Ag5Pt2 (I4/mmm) by MACE-MPA-0 (machine-learned potential) => wavenumber of the lowest-lying optical phonon at the Brillouin zone centre (negative if imaginary) 39.94 1/cm
Pb4Sn2S3Te3 (P3m1) by PET-OMAD-S (machine-learned potential) => wavenumber of the lowest-lying optical phonon at the Brillouin zone centre (negative if imaginary) 27.34 1/cm
orthorhombic Ca3Mn2CoRu3As6 (F222) by MACE-MPA-0 (machine-learned potential) => wavenumber of the lowest-lying optical phonon at the Brillouin zone centre (negative if imaginary) 54.20 1/cm
hexagonal ordered Hf0.5Zr0.5 (P-6m2), (0001) in-plane biaxial strain of +3%, no out-of-plane cell relaxation by DFT (PBEsol) => wavenumber of the lowest-lying optical phonon at the Brillouin zone centre (negative if imaginary) 84.94 1/cm
CsTlAg2Br4 (I222) by DFT (PBEsol) => wavenumber of the lowest-lying optical phonon at the Brillouin zone centre (negative if imaginary) 21.63 1/cm, relative permittivity ε_r (electronic contribution, averaged over directions) 4.162, orientationally averaged refractive index in the long-wavelength limit 2.040
NbS2, sheet, uniaxial ΔL/L_0 = -1% along the in-plane direction orthogonal to a shortest lattice vector by WC => wavenumber of the lowest-lying optical phonon at the Brillouin zone centre (negative if imaginary) 219.4 1/cm
monoclinic C18H10Cl2Sb2O4 (P2_1/c) by r2SCAN+D3(BJ) => wavenumber of the lowest-lying optical phonon at the Brillouin zone centre (negative if imaginary) 19.13 1/cm
tetragonal HfMnAg (I4mm) by DFT (PBEsol) => wavenumber of the lowest-lying optical phonon at the Brillouin zone centre (negative if imaginary) 137.2 1/cm
trigonal HgZn2S2Se (P3m1) by DFT-LDA => wavenumber of the lowest-lying optical phonon at the Brillouin zone centre (negative if imaginary) 26.48 1/cm
tetragonal VAg6In (P4/mmm) by DFT (PBEsol) (remark: not the ground state) => wavenumber of the lowest-lying optical phonon at the Brillouin zone centre (negative if imaginary) 82.72 1/cm
rhombohedral Ba2BiTaO6, at 3 GPa by DFT (PBEsol) => wavenumber of the lowest-lying optical phonon at the Brillouin zone centre (negative if imaginary) 24.46 1/cm, relative permittivity ε_r (electronic contribution, averaged over directions) 5.704, orientationally averaged refractive index in the long-wavelength limit 2.388, double refraction (n_e − n_o) -0.030
monoclinic Ba4Cu2S5O (C2/m) by SevenNet-0 (machine-learned potential) => wavenumber of the lowest-lying optical phonon at the Brillouin zone centre (negative if imaginary) -156.9 1/cm
triclinic C4H12F4O2Se2Sn2 (P-1), at 0.5 GPa by r2SCAN+D3(BJ) => wavenumber of the lowest-lying optical phonon at the Brillouin zone centre (negative if imaginary) 53.03 1/cm
tetragonal FeCo4Zn2Sn (P4/mmm) by DFT (PBEsol) => wavenumber of the lowest-lying optical phonon at the Brillouin zone centre (negative if imaginary) 96.10 1/cm
cubic Cu7Ag (Fm-3m) by BEEF-vdW => wavenumber of the lowest-lying optical phonon at the Brillouin zone centre (negative if imaginary) 81.25 1/cm
KBiNb2O6 (I-42m) by SevenNet-l3i5 (machine-learned potential) => wavenumber of the lowest-lying optical phonon at the Brillouin zone centre (negative if imaginary) -80.45 1/cm
C23H11F5O2S2 (P-1), at 1.5 GPa by HSE06+D3(BJ) (remark: doubtful: the cell isn't fully relaxed) => wavenumber of the lowest-lying optical phonon at the Brillouin zone centre (negative if imaginary) 36.01 1/cm
triclinic Ag5Al2 (P-1) by PET-OMat-S (machine-learned potential) => wavenumber of the lowest-lying optical phonon at the Brillouin zone centre (negative if imaginary) 64.72 1/cm
monoclinic Fe2Pt3Pd2 (C2/m) by MACE-MPA-0 (machine-learned potential) => wavenumber of the lowest-lying optical phonon at the Brillouin zone centre (negative if imaginary) 70.53 1/cm
orthorhombic Li2SiO3 (Cmc2_1), under uniaxial strain of +2.4% in the [010] direction by DFT (PBEsol) => wavenumber of the lowest-lying optical phonon at the Brillouin zone centre (negative if imaginary) 202.0 1/cm, relative permittivity ε_r (electronic contribution, averaged over directions) 2.714, orientationally averaged refractive index in the long-wavelength limit 1.647 [measured: unstrained Li2SiO3 (Cmc21): refractive index = 1.591 (at 589 nm, middle principal value)]
monoclinic Ga4PAsBiSb (Pm) by PET-MAD-S 1.6 (machine-learned potential) => wavenumber of the lowest-lying optical phonon at the Brillouin zone centre (negative if imaginary) 34.00 1/cm
monoclinic ordered ScSi1.5Ge0.5 (Pm) by PET-OMat-S (machine-learned potential) => wavenumber of the lowest-lying optical phonon at the Brillouin zone centre (negative if imaginary) 111.6 1/cm
orthorhombic SnClF3 (Cmcm), at 4 GPa by r2SCAN+D3(BJ) => wavenumber of the lowest-lying optical phonon at the Brillouin zone centre (negative if imaginary) 55.43 1/cm
WTiIr2O8 (Cmm2) by PET-OMat-S (machine-learned potential) => wavenumber of the lowest-lying optical phonon at the Brillouin zone centre (negative if imaginary) 143.9 1/cm
orthorhombic MnFe5Co6 (Cmmm) by MEAM (force field) => wavenumber of the lowest-lying optical phonon at the Brillouin zone centre (negative if imaginary) 128.9 1/cm
Ag3P (Pm-3m) by optB88-vdW => wavenumber of the lowest-lying optical phonon at the Brillouin zone centre (negative if imaginary) -62.62 1/cm
SrO4 (P2/m) by DFT-LDA => wavenumber of the lowest-lying optical phonon at the Brillouin zone centre (negative if imaginary) 30.57 1/cm
trigonal Hf3TeS5 (P31m) by PET-OMAD-S+D3(BJ) (machine-learned potential) => wavenumber of the lowest-lying optical phonon at the Brillouin zone centre (negative if imaginary) 65.41 1/cm
tetragonal Sr2BiI (P4/mmm) by PET-OMat-S (machine-learned potential) => wavenumber of the lowest-lying optical phonon at the Brillouin zone centre (negative if imaginary) 31.08 1/cm
La6Co2Mn (P-31m) by SevenNet-0 (machine-learned potential) => wavenumber of the lowest-lying optical phonon at the Brillouin zone centre (negative if imaginary) -40.27 1/cm
orthorhombic ordered BaRu2As1.5P0.5 (Amm2) by SevenNet-l3i5 (machine-learned potential) => wavenumber of the lowest-lying optical phonon at the Brillouin zone centre (negative if imaginary) 64.11 1/cm
HfPtIn5 (P4/mmm) by vdW-DF-C09 => wavenumber of the lowest-lying optical phonon at the Brillouin zone centre (negative if imaginary) 61.77 1/cm